amorphous TiO2 with 4.1 OH per nm², reaction Mo(PhEt)2 → Mo(PhEt)* + PhEt (Mo(PhEt)2 = bis(ethylbenzene)molybdenum), 1.46 nm² cell by HSE06-D3(BJ)//r²SCAN+rVV10 (remark: not checked against measurements; one patch of a glass that a learned potential made) → overall reaction energy, separated reactants to separated products -0.15 eV
a-SiO2 (4.1 OH/nm²), reaction OH* + triazole → C2H2N3* + H2O (triazole = 1,2,4-triazole), A = 1.45 nm² per cell by optB88-vdW//r²SCAN+rVV10 (remark: not checked against measurements; one patch of a glass that a learned potential made; the slab has a lower form) → reaction energy to the adsorbed products, relative to the separated reactants -0.34 eV, overall reaction energy, separated reactants to separated products 0.40 eV, ΔE_r for non-interacting reactants going to non-interacting products, with the surface annealed 0.18 eV, E_des of the gaseous product 0.74 eV